formula, symmetry, functional, result
tetragonal Ta2NbW, "P4/mmm, no. 123", r2SCAN, nearest neighbours (Ta–Nb) 2.83 Å; nearest neighbours (Ta–W) 2.83 Å
orthorhombic Ba2In2Se5, "Pbca, no. 61", r2SCAN+rVV10, nearest neighbours (In–Se) 2.52 Å; nearest neighbours (Ba–Se) 3.22 Å